Sr3In3Ge2NbO14 in #150 by r²SCAN0 => calculated smallest direct gap 5.533 eV
Bi2FeRhO8 in #65 by r²SCAN => volume 12 Å³/atom
Bi8Ga3In5 in #12 by LDA (remark: doubtful: it includes the strain energy of another functional's geometry) => formation energy 0.1 eV/atom
SbTe in #225, in the unit cell of AsTe by vdW-DF3-opt2 => density of states within about 0.2 eV of the Fermi level 0.501 states/eV per atom, mean Fermi velocity 15.53 10⁵ m/s
C6H5N3OS in #4 by HSE06+BSE => binding energy of the lowest direct exciton 2.440 eV, energy of the lowest bright exciton 2.525 eV
Mg4Nb4FeRu3Ni4 in P-43m by r²SCAN => formation energy -0.1 eV/atom
AgK5O2Se in #123, +2% axial strain along [001] at fixed cross-section by HISS => calculated band gap 3.2 eV
Pt10TiZrP2 in #139 by GGA-PBEsol => formation energy -0.8 eV/atom